Simulation summary

When monoclinic MnN<sub>4</sub>H<sub>8</sub>Cl<sub>2</sub> (#12) is calculated with LDA+U, the largest spin moment on one atom is 4.590 μB.
We ran TASK on the (001) surface plane of monoclinic GdP<sub>5</sub> (#11) (d<sub>slab</sub> = 15.5 Å) and found that its largest spin moment on one atom is 6.799 μB.
When Y substituting for Ca in SrCaGe (P4/nmm) (1 in 8) is calculated with mTASK, the largest spin moment on one atom is 0.283 μB.
We ran MS1 on tetragonal UNCl (#129) and found that its largest spin moment on one atom is 1.973 μB.